Calculated properties

Within PBEsol, a free-standing 2D crystal of GeSb2Te4 is found to have a mean distance to the nearest neighbour of 2.952 Å, a height between the outermost atoms of 10.94 Å, a lattice constant a of 4.193 Å and a mean distance from the Sb site to its 6 nearest neighbours of 3.060 Å.

Within LDA, trigonal SnNb2S6 (P-3m1) is found to have a density of states within about 0.2 eV of the Fermi level of 0.468 states/eV per atom.

trigonal GaBP2 (P3m1) (biaxially strained by +2% in the (0001) plane) was studied in HSE06@PBE, where its calculated smallest direct gap equals 1.628 eV.

Within PBEsol, tetragonal Nb3ZrO8 (I-42m) (biaxially strained by -0.75% in the (110) plane) (remark: doubtful) is found to have a density of states within about 0.4 eV of the Fermi level of 0.732 states/eV per atom.

Within PBE, Ti4Pt3PdSi8 (Pm) is found to have a density of 7.268 g/cm³, a mean distance to the nearest neighbour of 2.479 Å, a lattice constant a of 5.906 Å, a lattice constant b of 3.647 Å, a lattice constant c of 11.78 Å and a β of the conventional cell of 93.74 °.

Within PBE, tetragonal TaTiWC3 (I4mm) is found to have a density of states within about 0.2 eV of the Fermi level of 0.319 states/eV per atom, a Drude plasma energy (mean over directions) of 5.948 eV, a Drude plasma energy (in the basal plane) of 6.829 eV, a Drude plasma energy (along c) of 3.585 eV, a resistivity times mean free path, ρλ (mean over directions) of 9.609 10⁻¹⁶ Ω m² and a resistivity times mean free path, ρλ (in the basal plane) of 7.419 10⁻¹⁶ Ω m².

orthorhombic WNb (Cmmm) was studied in r2SCAN, where its bulk modulus equals 244 GPa.

rhombohedral Co3NiGe4 (R3) (biaxially strained by +1.6% in the (0001) plane) was studied in PBEsol, where its volume equals 12.3 Å³ per atom.